Compound  Symmetry  Case  Method  Remark  A_iso(²⁹Si) [MHz]  Anisotropic part b of the silicon-29 hyperfine interaction (where A∥ = a + 2b) [MHz]
α-quartz SiO2  P3221  interstitial O, charge +1, spin 1/2, about C1 symmetry, nucleus: Si with 4 O at 1.60 to 1.64 Å, 3.92 Å from the atom with the most spin  DD-PBE0 on HSE06 geometries  the isotropic part lacks core polarization  0.47  -0.28
beta-silicon nitride  -  complex formed by C on the N site and C on the N site, charge -1, spin 1/2, on the N site with 3 Si at a mean 1.73 Å and the N site with 3 Si at a mean 1.73 Å, about C3h symmetry, nucleus: Si with 4 N at 1.70 to 1.74 Å, 4.3 Å from the atom with the most spin, mean of 3 alike  DD-PBE0 on HSE06 geometries  this charge is never the stable one; the isotropic part lacks core polarization  2.62  0.17